First-principles data

* AlRu (space group Pm-3m), [011]-oriented step edge on the aluminum-terminated (100) face, single-layer height, without reconstruction: PBEsol (remark: not checked against measurements; not resolved from the numerical error) step-step repulsion coefficient A (in an energy per length of A/w² for terraces of width w) 256 meV Å
* Cu (space group Fm-3m), B step (close-packed, with a triangular microfacet) on the (111) surface, unreconstructed, one layer high: RPBE on rescaled PBEsol geometries (remark: not checked against measurements; fitted to a few narrow terraces) step-step repulsion coefficient A (in an energy per length of A/w² for terraces of width w) 195 meV Å
* Rh (space group Fm-3m), [011] step on the (100) surface, single-layer height, without reconstruction: LDA on rescaled PBEsol geometries (remark: not checked against measurements; fitted to a few narrow terraces) step-step repulsion coefficient A (in an energy per length of A/w² for terraces of width w) 174 meV Å